DFT results

## hexagonal Hf3PbB4 (P-6m2)
DFT-r2SCAN results
bulk elastic modulus: 183 GPa

## monoclinic Bi2O3
r2SCAN+D4 results
mass density: 9.44 g cm⁻³
formation energy with respect to competing phases: -48 meV per atom
observed: density = 9200 kg/m³ (monoclinic)